First-principles data

| Compound | System | Theory | Remark | Result |
|---|---|---|---|---|
| (-111) face of monoclinic-phase HfO2 hydroxylated to 2.3 terminal and 2.3 bridging OH nm⁻² with 2.3 coadsorbed H2O nm⁻² | Sn atom (in C8H25N4Sn; bonded to 4 N, and to 2 O of the surface) of reacted Sn(NMe2)4 (turned into C8H25N4Sn (with H from the slab, on Hf and O)), surface coverage 0.76 nm⁻² | HSE06 ΔSCF on r²SCAN+rVV10 geometries | its lab check passed, but had no case like this; its calibration, in a metal, may not carry over; other products may be lower | core-level Sn 3d5/2 binding energy (from the vacuum level of the adsorbate-free surface, calibrated to one measured line) 491.42 eV |
| (101)-oriented alpha-cristobalite SiO2 with 4.9 Q3 Si-OH surface sites per nm² | band of the bend of OH bonded to Ru (one mode per cell) at the reacting site after the step O-Ru(C5H5)* + H2O + H2O → O-Ru(OH)* + CpH + H2O (earlier: RuCp2 binds at O-H and loses Cp as CpH), lateral cell size 1.6 nm² | r²SCAN+rVV10 | such values missed their lab check in r2SCAN+rVV10; the product may have lower forms | harmonic wavenumber 600 cm-1; harmonic wavenumber with D in place of H 447 cm-1 |